First-principles data

Formula, Space group, Case, Theory, Remark, Result
organosilicate glass (SiCOH) with one methyl group to three Si (modelled as Si30C10O55H30), -, "reaction Si-O + HCl → Si-Cl + H-O of one molecule with one Si-O bond, at one 1.62 Å bond picked as typical, with the attacked Si bonded to 4 O, and the leaving O to 2 Si at an angle of 137° to the bond", r²SCAN+rVV10, this method missed its lab check on reaction energies; the glass is a bond-switching model, product-state energy with the free molecule plus empty glass as the zero of energy (negative = more stable) 1.07 eV
Σ3 (110) twist grain boundary in diamond-cubic Si, -, -, GGA-PBEsol, "from thin grains and few k-points, so it can be tenths of an eV off", computed Eg 0.67 eV
B2 IrGa, -, r2SCAN structure, HSE06 + Boltzmann transport with a constant mean free path, the same calculation in r2SCAN missed its lab check; the mean Hall coefficient's sign depends on the scattering that is assumed, ordinary Hall coefficient for ωcτ ≪ 1 at 295 K (RH < 0 for electrons) -0.050 ×10⁻¹⁰ m³/C
diamond-cubic Ge, "Fd-3m, No. 227", "point defect Mn_i, in its lowest form at each charge", r²SCAN, -, (2+/+) CTL above the VBM 0.19 eV; ∂(ε(+2/+1) − E_VBM)/∂P -21 meV/GPa; pressure coefficient of EC − ε(+2/+1) 68 meV/GPa
bare (100) face of TiN, -, surface Ti atom (bonded to 6 N; 2.2 Å below the surface's top heavy atom; one of 13 alike), r²SCAN ΔSCF on r²SCAN+rVV10 geometries, "its lab check passed, but had no case like this", Ti 2p3/2 BE shift from the substrate signal -0.18 eV; Ti 2p3/2 BE shift from the substrate line (initial-state part only) -0.17 eV; final-state component of the Ti 2p3/2 CLS (referenced to the substrate line) -0.01 eV
"TiO2:La,Ta (rutile, 1 La_Ti + 1 Ta_Ti in 16 f.u.)", -, "lowest arrangement found, stress-free, space group P1, the ideal rutile cell's axes a ≤ b, single domain at 0 K and fixed strain", r²SCAN+rVV10 with PBEsol's Born charges and ε∞, "this method missed its lab check; the rutile cell is partly reconstructed; the rutile cell can't hold a distortion that may lower it; the cell is polar, so this may be a frozen ferroelectric's response; undoped rutile TiO2 comes out much too soft", "large-signal permittivity along c over ±1 MV/cm 183; P(1 MV/cm) − P(0) along c in the stiffer sense 14.82 μC/cm²; charged energy density at 1 MV/cm along c, in the less polarisable sense 7.14 J/cm³; P(1 MV/cm) − P(0) along c in the softer sense 17.47 μC/cm²; ESD at 1 MV/cm (along c, softer polarity) 8.89 J/cm³"
single Mo atom adsorbed on Ru(10-10), -, -, GGA-PBEsol, -, "d(ad–Ru), shortest, most stable site 2.43 Å; height above the topmost atom of the clean surface at the most stable adsorption site 1.37 Å; Bader charge at the preferred adsorption site 0.49 e; size of the adatom's Hirshfeld spin moment at its lowest-energy binding site 0.00 μB"
amorphous indium gallium zinc oxide with an atomic ratio of In:Ga:Zn = 1:3:6, -, "Zn atom (neighbours O at 1.94, 1.98, 2.09, 2.18 and 2.27 Å; nearest metal Ga at 2.94 Å; 7.83 Å from the defect) at an O vacancy holding one H (charge 0; as H on metal; the missing O was bonded to 1 Ga and 3 Zn; nearest metals Ga at 1.8 Å, Zn at 1.9 Å, Zn at 2.2 Å, Zn at 2.7 Å and Zn at 3.3 Å)", HSE06 on r²SCAN geometries, a learned potential made the glass; this form is never the stable one in HSE06, atomic s spin population ρs in the PAW sphere 0.002 electrons; p-projected spin density integrated over the atomic PAW sphere 0.001 electrons; d-orbital spin population in the atom's PAW sphere 0.000 electrons
monoclinic HfO2, P21/c, "C on O's site next to Si on Hf's site, charge -2, on the O site with 4 Hf at 2.14 to 2.25 Å, atom: C with 1 Si at 1.84 Å and 3 Hf at 2.24 to 2.30 Å, part of the defect", HSE06 ΔSCF on r²SCAN geometries, such values missed their lab check, ΔEB(C 1s) relative to C_i (q = +4) -11.73 eV
the gas-phase reaction ZnHI → ZnH + I, -, -, a collision-limit estimate on r²SCAN-D4//PBE0-D3(BJ), not checked against measurements, upper limit of log10 k∞ (k∞ in s⁻¹) at 200 °C -20.2; upper limit of log10 k∞ (k∞ in s⁻¹) at 300 °C -13.9; upper limit of log10 k∞ (k∞ in s⁻¹) at 400 °C -9.5
clean (110) surface of tungsten in comparison with amorphous SiO2 bearing 4.1 OH per square nanometer, -, "initial uptake of tetraisopropoxohafnium with no inhibitor, precursor at 10 Pa", transition-state theory on rev-vdW-DF2//r²SCAN+rVV10 (no better than guessing on published processes), "this method missed its lab check on sticking probabilities; first steps on ideal surfaces, not a film's selectivity; one patch of a glass that a learned potential made; the slab has a lower form; this approach missed its lab check on selectivity; uptake on W(110) may be too high", orders of magnitude by which uptake on W(110) is faster than on SiO2 at 150 °C 0.0; orders of magnitude by which uptake on W(110) is faster than on SiO2 at 250 °C 0.0; orders of magnitude by which uptake on W(110) is faster than on SiO2 at 350 °C 0.2
transition state of the gas-phase ligand exchange NbCl5 + SiH3N(CH3)2 → Nb(N(CH3)2)Cl4 + SiH3Cl, -, singlet path, ωB97X-D3(BJ), -, imaginary frequency magnitude 125 cm-1; sum of Hirshfeld charges on the atoms of the first reactant 0.04 e
a free-standing (210) film of 16 cation layers cut from rock salt (Fm-3m) MgO, -, "2×1 cell, with 4 H2O taken up on each face per 39 Å² cell", r²SCAN+rVV10, not checked against measurements, "cation sublattice layer spacing L1–L2 (L1 at the surface, both faces averaged) 0.911 Å; cation sublattice layer spacing L2–L3 (L1 at the surface, both faces averaged) 0.979 Å; cation sublattice layer spacing L3–L4 (L1 at the surface, both faces averaged) 0.921 Å; cation sublattice layer spacing L4–L5 (L1 at the surface, both faces averaged) 0.938 Å; cation sublattice layer spacing L5–L6 (L1 at the surface, both faces averaged) 0.933 Å; cation sublattice layer spacing L6–L7 (L1 at the surface, both faces averaged) 0.940 Å"
gas-phase dissociation AlF3(SMe2)⁺ (in loosely held pieces) → AlF2(SMe2) + F⁺, -, -, ωB97M-V//ωB97X-D3(BJ), not checked against measurements, dissociation energy at 0 K 14.96 eV
gas-phase dissociative ionization e⁻ + HfEt → Hf + C2H5⁺ + 2 e⁻, -, -, B2GP-PLYP-D3(BJ)//ωB97X-D3(BJ), not checked against measurements; an atom's spin-orbit lowering may be too small, reaction threshold energy from thermochemistry at 0 K 10.82 eV
scission of surface-bound Si2 to 2 surface-bound Si atoms on the Al/Ir termination of IrAl(110), -, -, rev-vdW-DF2, this method missed its lab check; the saddle is mainly another motion than the bond's breaking, activation barrier relative to the adsorbed reactant 0.07 eV
low-density a-InGaZnO4 (ρ = 4.75 g/cm³), -, "O atom (of a hydroxyl; neighbours Ga at 1.81 Å (which has 4 O), Zn at 1.98 Å (4 O); H at 0.966 Å; 0.97 Å from the defect) at interstitial H (charge +1; as a hydroxyl; nearest metals Ga at 2.4 Å, Zn at 2.6 Å, Ga at 3.2 Å, In at 3.2 Å and Ga at 3.4 Å)", r²SCAN, "not checked against measurements; a learned potential made the glass; includes a lasting rearrangement of the glass; without the cell's charged background, about 0.2 eV higher per unit of positive charge; with the core hole its sign may differ", "O 1s binding energy shift in the initial-state approximation, relative to the O mean in the pristine film 0.60 eV; O 1s binding energy shift in the initial-state approximation, relative to the same atom without the defect 1.44 eV"
(CN)_Te in free-standing monolayer 2H-MoTe2, -, -, HSE, -, upper end of the range of stable charges 1 e; lower limit of the stable charge-state range -1 e
reaction CH* → C* + H* on Si/Ti-terminated C54-TiSi2(131) (axes a < b < c), -, -, RPBE//rev-vdW-DF2, -, activation barrier relative to the adsorbed reactant 1.56 eV
gas-phase dissociative ionization e⁻ + MoCl4(OEt) → MoCl3(OEt)⁺ + Cl + 2 e⁻, -, -, PBE0-D3(BJ)//ωB97X-D3(BJ), not checked against measurements, reaction threshold energy from thermochemistry at 0 K 10.32 eV
α-cristobalite SiO2(101) with 4.9 single silanols per nm², -, "reaction O-SiMe2(NMe2)* + OH → O-SiMe2(OH)* + NMe2 (ligand's substitution by a radical; following O-H* + SiMe2(NMe2)2 → O-SiMe2(NMe2)* + HNMe2; the grafted Si is bonded to one O of the surface), 1.63 nm² cell", HSE06-D3(BJ)//r²SCAN+rVV10, not checked against measurements, "reaction energy after desorption of the gaseous product, relative to the separated reactants -1.50 eV"
gas-phase dissociative ionization e⁻ + ZnEtF → ZnEt⁺ + F + 2 e⁻, -, -, CCSD(T)//ωB97X-D3(BJ), not checked against measurements, reaction threshold energy from thermochemistry at 0 K 12.54 eV
amorphous In-Ga-Zn oxide (In:Ga:Zn = 1:2:1), -, "O atom (bonded to 1 In and 3 Ga at 1.84 to 2.39 Å), defect-free, quenched sample 3", LAK on r²SCAN geometries, such values missed their lab check; a learned potential made the glass, nuclear quadrupole coupling constant C_Q of ¹⁷O 2.93 MHz
amorphous indium gallium zinc oxide with an atomic ratio of In:Ga:Zn = 1:1:4, -, "In atom (neighbours O at 2.07, 2.10, 2.15, 2.21 and 2.21 Å; nearest metal Zn at 3.04 Å), defect-free, quenched sample 2", r²SCAN ΔSCF, not checked against measurements; a learned potential made the glass, In 3d core-level shift (CLS) from the mean In binding energy in the pristine film 0.10 eV